First-principles data

| Formula | Symmetry | Case | Functional | Remark | Result |
|---|---|---|---|---|---|
| CoTcCl6 | P-31m | neutral technetium self-interstitial, 24-atom cell | r2SCAN+rVV10 | doubtful | net spin magnetization integrated over the cell 11 Bohr magnetons |
| Au4Ag4Sn | I4/mmm | neutral silver vacancy, 27-atom cell, from the pure elements | PET-OMAD-S (machine-learned potential) | - | defect formation enthalpy ΔH_f 0.7 eV |
| ordered CdSe0.4Te0.6 | Imm2 | - | HSE06 | - | unit-cell edge length a 4.526 Å; unit cell dimension b 22.62 Å; lattice parameter c 6.383 Å; mass density 5.605 g/cc; average distance from each atom to its closest neighbor 2.718 Å; minimum atomic pair distance r_min 2.660 Å |
| La2OS2(010) surface | Cmc21 | 15.3 Å film | HISS+SOC | - | CBM depth below vacuum 2.3 eV |
| Y2C3N6 | C2/m | - | r2SCAN | - | K_0 110 GPa |
| Ba2CuO3 | C2/m | - | HSE06 | doubtful: a missing or small moment may come from starting with too little spin, or none | calculated bandgap energy 1.7 eV |
| CsNaPH | P3m1 | (11-20) surface, 10.2 Å film | r2SCAN+D3(BJ) | - | CBM depth below vacuum 1.7 eV |
| Mn6Cu5AuGa6 | P-62m | middle pair | MACE-MPA-0 (machine-learned potential) | - | pair binding energy (negative = bound) 0.005 eV |
| Ti3Pt4Si4 | Immm | - | PET-OMat-S (machine-learned potential) | - | volume per atom 15 Å^3/atom |
| InGa6P3As4 | P1 | neutral phosphorus on the arsenic site (site 4 of 4), 28-atom cell, from the pure elements | TM | doubtful: it includes the strain energy of another functional's geometry | defect formation enthalpy ΔH_f -0.1 eV |
| Zr4IrGa(100) surface | I422 | 9.9 Å film | PBEsol | - | γ_surf 2.1 J m⁻² |
| HfTaS2Te2 | P3m1 | fluorine on the sulfur site (next to 3 Ta), 1 in 8 | r2SCAN+D3(BJ) | doubtful: a reported test of magnetic order or of stability may not show what is said of it | density of states N(E) averaged over approximately E_F ± 0.4 eV 0.363 states/eV per atom |
| MgCd2S2Se | Imm2 | bismuth on the selenium site, 1 in 5 | PBEsol | - | calculated HOMO-LUMO energy gap ΔE_HL 0.217 eV |
| Pt4AuSn | P21/m | Ag substituting for Pt (next to 1 Au, 10 Pt and 1 Sn), 1 in 16 | HSE12 | - | density of states N(E) averaged over approximately E_F ± 0.4 eV 0.268 states/eV per atom |
| Ti2Ni2Al | P4/mbm | - | SevenNet-l3i5 (machine-learned potential) | - | Hill shear modulus 33.34 GPa; modulus of elasticity (Hill average) 93.11 GPa; elastic modulus C11 196.3 GPa; elastic modulus C12 148.1 GPa; elastic modulus C13 135.7 GPa; elastic modulus C33 149.3 GPa |
| RbCrVCl6 | P312 | - | LDA | doubtful: it includes the strain energy of another functional's geometry | E_form -1.6 eV atom⁻¹ |